DFT results

| Crystal | System | Method | Remark | Segregation energy from a substitutional site in bulk WSi2 (negative if bound) (most stable site) [eV] |
|---|---|---|---|---|
| cobalt substituted on an W site at the coincidence interface of tetragonal WSi$_{2}$(110) with Si-terminated 3C-polytype SiC(111) | 0.71 nm² of interface per solute atom, surface cell ratio 4:9, relative rotation 0.2°, residual SiC strain -1.7% / -2.5% | r2SCAN | not checked against measurements; an idealized interface, with no sites tried inside the SiC | -1.90 |